At the r²SCAN level, HfCuSiAs (space group P4/nmm) shows a L* value of 74, an a* value of -4, a yellowness (b*) of 3 and a CIELAB chroma C* of 5.